At the DFT-r2SCAN level, an In atom (bonded to 6 O; 3.87 Å from the defect) at interstitial H (charge -1; as H on metal; nearest metals Ga at 1.7 Å, Zn at 1.7 Å, Zn at 3.4 Å, In at 3.6 Å and Zn at 3.6 Å) in low-density a-InGaZnO₄ (ρ = 4.75 g/cm³) (remark: not checked against measurements; a learned potential made the glass; usually not the lowest form at this charge; without the cell's charged background, about 0.2 eV higher per unit of positive charge; with the core hole its sign may differ) shows an initial-state ΔBE(In 1s) vs. the In mean in the defect-free film of -0.17 eV and a change in the atom's initial-state In 1s binding energy on introducing the defect of -0.24 eV.
At the r²SCAN+rVV10 level, a Si atom (bonded to 3 H and N; Si-N 1.75 Å) of intact adsorbed trisilylamine on Mo(110), with half a layer of O in threefold hollows (2×1) (coverage 0.89 per nm²) (remark: at best metastable, as a reacted form is lower) shows a r(Si-H) of 1.48 Å and a perpendicular height above the outermost heavy atom of the adsorbate-free substrate of 2.8 Å.
According to r²SCAN+rVV10, the reaction O-Hf(NEt2)3* + H2O → O-Hf(NEt2)2(OH)* + HNEt2 (co-reactant's ligand exchange; following O-H* + Hf(NEt2)4 → O-Hf(NEt2)3* + HNEt2; the grafted Hf is bonded to one O and one OH of the surface) on α-cristobalite SiO2(101) with 4.9 single silanols per nm² (1.63 nm² cell) has a ZPE contribution to the surface reaction barrier Ea, referenced to the adsorbed reactant of 0.01 eV, a ΔE_ZPE of the TS with respect to the separated reactants of 0.10 eV, a zero-point vibrational energy (ZPVE) correction to the adsorption energy of the reactant before it reacts of 0.09 eV and a zero-point vibrational contribution to the energy of reaction, from isolated reactants to isolated products of 0.12 eV.
According to DFT-r2SCAN, an O atom (bonded to 3 In; 3.76 Å from the defect) at an O vacancy holding one H (charge +1; as H on metal; the missing O was bonded to 4 In; nearest metals In at 2.1 Å, In at 2.2 Å, In at 2.3 Å, In at 3.0 Å and Ga at 3.3 Å) in amorphous InGaO_x (In/Ga = 3/1) (remark: not checked against measurements; a learned potential made the glass; without the cell's charged background, about 0.2 eV higher per unit of positive charge; with the core hole its sign may differ) has an initial-state ΔBE(O 1s) vs. the O mean in the defect-free film of 0.14 eV and a change in the atom's initial-state O 1s binding energy on introducing the defect of 0.24 eV.
According to r²SCAN+rVV10//rev-vdW-DF2, NO/CoSi₂(110), Co/Si-terminated surface (1.21 nm² surface supercell) (remark: not checked against measurements; the surface itself rearranges; at best metastable in rev-vdW-DF2; a forced packing, past saturation) has a mean adsorption energy (per adsorbate, negative for favorable adsorption) at a surface density of 13.2 nm⁻² of -1.39 eV.
At the PBE0-D3(BJ) on r²SCAN+rVV10 geometries level, one He atom in glassy ZrSiO₄ (energetically preferred site in one glass model, centered 2.86 Å from the nearest atom of the unperturbed network, closest approach He–O at 2.87 Å) (remark: not checked against measurements; a learned potential made the glass) shows an insertion energy (from the gas phase, negative when bound) of -0.04 eV.
According to transition-state theory on r²SCAN+rVV10, the reaction Cl* + MoOCl4 → MoOCl5* (bound by one of its O in the place of that Cl) on chlorinated monoclinic HfO2(-111), with 2.3 terminal Cl and 6.9 bridging Cl per nm² (1.31 nm² cell, gas at 10 Pa) (remark: this method missed its lab check on sticking probabilities; includes the strain of a crowded layer; the product can fall back, so it assumes a further step that takes 1 s) has a log10 of the net rate per site in s⁻¹ at 150 °C, for this reaction in the absence of competing ones of -14.1, a log10 of the net rate per site in s⁻¹ at 250 °C, for this reaction in the absence of competing ones of -14.1, a log10 of the net rate per site in s⁻¹ at 350 °C, for this reaction in the absence of competing ones of -14.0 and a log10 of the net rate per site in s⁻¹ at 450 °C, for this reaction in the absence of competing ones of -13.9.
According to PBEsol on r²SCAN+rVV10 geometries, rutile TiO2 ((100) film strained 50% of the way to the lattice of RhO2, space group Pnn2, the ideal rutile cell's axes) (remark: not checked against measurements) has an avg. Ti Born effective charge (BEC, aa component) of 6.46 e, an average Born effective charge of Ti along the b axis of 6.37 e, an average c-axis Born charge of titanium of 7.50 e, an avg. O Born effective charge (BEC, aa component) of -3.23 e, an average Born effective charge of O along the b axis of -3.19 e and an average c-axis Born charge of oxygen of -3.75 e.
According to DFT-r2SCAN, a Ga atom (bonded to 5 O; 3.31 Å from the defect) at interstitial H (charge -1; as H on metal; nearest metals Ga at 1.5 Å, Ga at 2.1 Å, In at 2.8 Å, Ga at 2.8 Å and In at 2.9 Å) in amorphous InGaO_x (In/Ga = 1/2) (remark: such values missed their lab check; a learned potential made the glass; usually not the lowest form at this charge; the sign means little, as η is near 1) has a gallium-71 quadrupolar coupling C_Q of 10.6 MHz and an asymmetry parameter η of the electric field gradient tensor of 0.96.
At the r²SCAN (VASP) level, Ir on Ru's site at the intrinsic stacking fault on (111) in Ru in Fm-3m shows a relaxation volume far from the fault of 0.6 Å3.
At the DFT (LDA) level, wurtzite AlN with Ge on 12.5% of the cation sites and compensating vacancies on 4.17% of the cation sites (stress-free, one quasi-random Al40Ge6N48 cell) (remark: the same calculation in r2SCAN+rVV10 missed its lab check) shows an electromechanical coupling factor kt² of 7.8 %.
At the r²SCAN ΔSCF level, a phosphorus–carbon defect pair (P_Si–C_Si) in β-Si₃N₄ (charge +1, atom: C with 3 N at 1.38 to 1.41 Å, part of the defect) (remark: such values missed their lab check) shows a C 1s core-level binding energy shift relative to substitutional C on the Si site in charge state 0 of -0.06 eV, a C 1s BE shift due to initial-state effects, relative to the C-on-Si defect at q = 0 of 0.14 eV and a final-state screening term in ΔEB(C 1s) relative to C_Si(q = 0) of -0.20 eV.
At the r²SCAN-D4/SMD//B3LYP-D4 level, the aqueous reaction H3PO4 + H8O7Si5 (SMILES O[Si]12O[SiH2]O[SiH](O[SiH2]O1)O[SiH2]O2) → H11O11PSi5 (SMILES O=P(O)(O)O[Si]1(O)O[SiH2]O[SiH](O[SiH2]O)O[SiH2]O1) (1 M undissociated species in pure water, implicit solvent only) (remark: checked against only a few measurements) shows a reaction Gibbs energy ΔrG at 25 °C of 13.5 kJ mol⁻¹.
At the r²SCAN+rVV10 level, a surface O atom (bonded to H and 2 Al, and to Mg of the adsorbate; 0.1 Å above the adsorbate-free surface's top heavy atom; one of 2 alike) beside the adsorbed product of the step O-H* + MgCp2 → O-Mg(C5H5)* + CpH on hydroxyl-covered (0001) face of alpha-Al₂O₃ bearing 15.3 bridged OH groups per square nanometre (surface concentration Γ = 0.73 nm⁻²) (remark: the product may have lower forms) shows a r(O-H) of 0.97 Å, a length of the shortest oxygen–aluminum bond of 1.86 Å, a longest O–Al bond of 2.02 Å and a d(O–Mg_ads) of 2.02 Å.
According to DFT-HSE06, an interstitial hydrogen atom in diamond cubic Si in Fd3̄m, No. 227 (charge 0, spin 1/2, about D3d symmetry, nucleus: Si with 4 Si at 2.35 to 2.36 Å, 4.15 Å from the atom with the most spin, mean of 6 alike) (remark: this charge is never the stable one; probably depends on the cell's size; the isotropic part lacks core polarization) has a ²⁹Si a_iso of -6.57 MHz and a b(²⁹Si) (A∥ = a + 2b) of -0.06 MHz.
According to LDA on r²SCAN+rVV10 geometries, a slab model of the orthorhombic Pca21 Hf₀.₅Zr₀.₅O₂ (001) surface (free-standing, 6 cation layers) (polar axis c, Hf and Zr in alternate planes, at +1.5% biaxial strain, with 1 × (OH⁻ added on the positive face and H⁺ added on the negative face) per 27 Å² cell) (remark: not checked against measurements) has a surface energy (mean of both faces, relative to the equally strained crystal and free H2O at 0 K) of 1.27 J/m^2, an energy relative to the bulk monoclinic (P21/c) phase without strain and free H2O at 0 K of 449.9 meV per cation and an energy of the corresponding bulk at the same strain with respect to unstrained monoclinic (P21/c) bulk of 89.4 meV per cation.
At the rev-vdW-DF2 level, the reaction acac* → CH3C(O)CC(CH3)O* + H* on Al-terminated RuAl(100) (acac: acetylacetonate) shows a TS C···H distance (bond cleavage) of 1.41 Å, an abs(ν_imag) at the TS, rigid slab of 1017 cm-1, a Q_ads^TS (Bader, net) of -1.70 e and a ZPVE correction to the forward barrier height of -0.16 eV.
At the spin-polarized r²SCAN+rVV10 on geometries relaxed without spin level, a short-circuited SrVO₃/PbZr₀.₅Ti₀.₅O₃/SrVO₃ (001) capacitor with a tetragonal P4mm film and VO₂-terminated electrodes (17 cation planes thick, ending in PbO, ordered alloy, cubic perovskite SrVO3 strained to fit the film, abrupt single-domain model) (remark: the same calculation in r2SCAN+rVV10 missed its lab check; sensitive to spin; a band edge is near the Fermi level in r2SCAN+rVV10, so carriers may spill into the film; includes any change in the interface's bonding) shows an electron barrier change ΔΦn upon polarization switching (away from the electrode minus toward it) of 1.07 eV.
At the DLPNO-CCSD(T)/CBS//B3LYP-D4 plus ωB97M-V/SMD solvation level, Si–H bond cleavage in the silicon cluster model SiH(SiH₃)₂-H by HF₂⁻ in aqueous solution (no further explicit waters, etchant at 1 mol/L, associative path) (remark: this method missed its lab check; the change with temperature is unreliable; with so few waters the separated reactants lie too high, so the etchant seems too reactive) shows a log10 of the reaction rate per bond in 1/s from the Eyring equation at 80 °C with 1 M etchant of 0.2.
According to r²SCAN + T-matrix and Boltzmann transport, a chlorine-on-carbon substitution in 4H-SiC (4H polytype, C(h) site, q = +3, no phonon-carrier scattering, defect concentration 1×10²⁰ cm⁻³) (remark: this method missed its lab check on dopants that give free carriers; the defect's scattering is probably a little low) has an average phonon-defect scattering rate at 2 THz of 0.19 ns⁻¹, an average phonon-defect scattering rate at 3 THz of 1.1 ns⁻¹, an average phonon-defect scattering rate at 4 THz of 4.3 ns⁻¹, an average phonon-defect scattering rate at 6 THz of 83 ns⁻¹, an average phonon-defect scattering rate at 8 THz of 160 ns⁻¹ and an average phonon-defect scattering rate at 12 THz of 95 ns⁻¹.
According to RPBE, a manganese-on-nickel substitution in MnP-type NiSi in Pnma, No. 62 (remark: not checked against measurements) has a relaxation volume of 1.2 Å3, a solute local moment of 1.0 Bohr magnetons, a difference in total spin moment between the defective and perfect supercells, M(defect) − M(perfect) of 1.0 Bohr magnetons, a strain derivative of the formation energy under tensile biaxial strain in the (001) plane of 42 meV/% and a strain derivative of the defect formation energy under uniaxial tension along [100] of -20 meV/%.
At the HSE06 on r²SCAN geometries level, an O atom (neighbours Zn at 1.98 Å (which has 4 O), Zn at 2.03 Å (4 O), In at 2.15 Å (5 O), In at 2.28 Å (4 O); 2.82 Å from the defect) at an O vacancy (charge 0; the missing O was bonded to 2 In and 2 Zn; nearest metals In at 2.1 Å, Zn at 2.1 Å, Zn at 2.6 Å, In at 3.2 Å and In at 3.5 Å) in a-In–Ga–Zn–O with cation ratio In:Ga:Zn = 4:2:3 (remark: such values missed their lab check; a learned potential made the glass; it may ionize in a larger cell; includes a lasting rearrangement of the glass) shows a ¹⁷O C_Q of 3.30 MHz and an asymmetry parameter η of the electric field gradient tensor of 0.66.
At the rev-vdW-DF2 level, *SiH₃N(CH₃)₂ → *SiH₂N(CH₃)₂ + *H on NbSi₂(101̄2) (Si-terminated) (remark: it probably has a faster way to split) shows a TS Si···H distance (bond cleavage) of 2.06 Å, an abs(ν_imag) at the TS, rigid slab of 551 cm-1, a Q_ads^TS (Bader, net) of -0.79 e and a ZPVE correction to the forward barrier height of -0.06 eV.
At the ωB97M-V//ωB97X-D3(BJ) level, gaseous GeF4(PMe3) (name: tetrafluoro(trimethylphosphine)germanium) (remark: not checked against measurements) shows an IE_v of 10.36 eV, an adiabatic ionization energy (cation is a weakly bound complex of fragments) of 8.47 eV, an EA_ad (anion is a loosely bound fragment complex) of 1.01 eV and an E(neutral) − E(anion) at the optimised anion geometry (weakly bound fragments) of 4.04 eV.
According to DFT-r2SCAN, the F dopant at the O site of amorphous In-Ga-O with cation ratio In:Ga = 1:5 (O site, originally CN = 3 with r(O–Ga) = 1.84, 1.90, 1.98 Å, EC − EF = 0, w.r.t. ½F₂ and ½O₂) (remark: a learned potential made the glass; not checked against measurements; one site in one model) has a formation energy at charge +1 of -0.44 eV.
At the DFT-r2SCAN level, a Ga atom (neighbours O at 1.87, 1.91 and 1.95 Å; nearest metal Ga at 3.17 Å; 1.51 Å from the defect) with the most spin in its sphere at an O vacancy (charge +1; the missing O was bonded to 2 Ga and 1 Zn; nearest metals Ga at 1.5 Å, Zn at 2.3 Å, Ga at 2.4 Å, Ga at 3.0 Å and Ga at 3.1 Å) in amorphous GaZnO_x (Ga/Zn = 2/1) (remark: a learned potential made the glass; this form is never the stable one in HSE06) shows a local s spin magnetization inside the PAW sphere of 0.159 electrons, a p-projected spin density integrated over the atomic PAW sphere of 0.112 electrons and a net spin of d character in the atom's projector augmented-wave sphere of 0.004 electrons.
At the DFT-r2SCAN level, (Zn, Si)-codoped w-Al₀.₇₅Sc₀.₂₅N with Zn on 8.33% and Si on 8.33% of cation sites (no applied stress, one SQS realization with cell contents Al₂₈Sc₁₂Si₄Zn₄N₄₈, uniformly poled (one domain)) (remark: the same calculation in r2SCAN+rVV10 missed its lab check) shows a d33 piezoelectric coefficient of 12.5 pm/V, a d31 piezoelectric coefficient of -4.7 pm/V, a d15 piezoelectric coefficient of -2.9 pm/V and an effective thin-film piezoelectric constant d33,f, clamped in plane, along c of 7.98 pm/V.
At the r²SCAN + a Boltzmann size-effect model level, ZrSi2-type HfSi₂ (monocrystalline with (111) top facet, current flow along [101̄], zero surface specularity) (remark: not checked against measurements; its bulk resistivity comes from a calculation that missed its lab check) shows a ρ(295 K) of a square wire, w = h = 5 nm of 39.2 μΩ-cm, a ρ(295 K) of a square wire, w = h = 10 nm of 26.0 μΩ-cm and a ρ(295 K) of a square wire, w = h = 20 nm of 19.3 μΩ-cm.
At the DFT-r2SCAN level, an O atom (bonded to 3 In; 3.95 Å from the defect) at an O vacancy (charge 0; the missing O was bonded to 2 In and 1 Ga; nearest metals Ga at 1.6 Å, In at 1.9 Å, In at 2.6 Å, In at 3.5 Å and In at 3.7 Å) in a-In–Ga–Zn–O with cation ratio In:Ga:Zn = 3:1:1 (remark: such values missed their lab check; a learned potential made the glass; it may ionize in a larger cell) shows a ¹⁷O C_Q of -3.13 MHz and an asymmetry parameter η of the electric field gradient tensor of 0.46.
At the r²SCAN+rVV10 level, a free-standing (100) film of 12 cation layers cut from anatase (I41/amd) TiO2 (bare) (remark: not checked against measurements) shows a mean M–(μ_2-O) bond distance on the face with the lower vacuum energy level of 1.83 Å, a mean Bader charge on O atoms coordinated by 2 cations on the lower-vacuum-level face of -1.03 e, a mean M–(μ_3-O) bond distance on the face with the lower vacuum energy level of 2.00 Å and a mean Bader charge on O atoms coordinated by 3 cations on the lower-vacuum-level face of -1.25 e.
At the DFT (LDA) level, 2L HfS₂ with parallel AbC BcA stacking (bottom-up stacking notation, uppercase anions) (remark: not checked against measurements) shows a valence-band maximum (VBM) vs. vacuum above the slab of -6.360 eV and a vacuum-aligned CBM (top-side vacuum reference) of -5.575 eV.
According to B2GP-PLYP-D3(BJ)//ωB97X-D3(BJ), gaseous GeH3Me (name: methylgermane) (remark: not checked against measurements) has an IE_v of 11.24 eV and an adiabatic ionization energy (cation is a weakly bound complex of fragments) of 9.66 eV.